DFT results

## amorphous SiO2 of ordinary density, built by bond switching, one CO2 molecule, at one cell's bottleneck, in a ring of 7 Si and 7 O atoms, centred 2.42 Å from the nearest atom of the undisturbed glass, closest contact C to O 2.55 Å
r²SCAN+rVV10 results
remark: the glass is a bond-switching model
length of the hop over the barrier: 2.2 Å
largest net move of an atom of the glass in the hop over the barrier: 0.3 Å
barrier of that single hop from its shallower side (at coarser settings): 0.15 eV
barrier of that single hop from its deeper side (at coarser settings): 0.21 eV